Computed values

DFT-r2SCAN gives Li3SbO4 (space group No. 13) a density of 4.55 g/cm^3, a signed distance to the hull of all other phases (positive above) of -42 meV atom⁻¹ and a crystal binding energy relative to isolated atoms of 4.35 eV atom⁻¹.

DFT-HSE06 gives K2MgH4 (space group No. 139) a calculated lowest direct bandgap of 4.92 eV.